First-principles data

| formula | space group | system | theory | result |
|---|---|---|---|---|
| Zr3MgN | #47 | neutral B interstitial defect, 30 atoms per supercell | r2SCAN | density of states within about 0.4 eV of the Fermi level 0.509 states/eV per atom |
| NiLaO3(11-20) | #167 | 5.4 Å thick film | r2SCAN | ionization energy 5.8 eV |
| Li2RhO2F | P-3m1 | - | HSE06 | calculated widest gap near the Fermi level 3.694 eV; calculated gap between filled and empty levels 3.694 eV |
| HfSnS4 | - | P substituting for S (next to 1 Hf and 2 Sn) in a sheet, 12.5% P | PBEsol | net spin moment of the cell 1 μB; largest spin moment on one atom 0.446 μB |
| AlYMg | #189 | - | HSE06 | density of states within about 0.2 eV of the Fermi level 0.158 states/eV per atom |
| MgI2 | #156 | - | r²SCAN+D3(BJ) | electron effective mass 0.54 electron masses |
| Li2ScSbS4 | P2/m | - | BLYP | volume 21 Å³ per atom |
| WAu | Pm-3m | (110) surface, 4.5 Å film | r2SCAN | mean distance to the nearest neighbour 2.699 Å; distance between the film's outermost nuclei 3.016 Å; shortest distance between two atoms 2.668 Å |